{"compound": "CaLa2Ni8Pt", "space_group": "R-3m", "method": "r²SCAN", "formation enthalpy [eV atom⁻¹]": -0.3}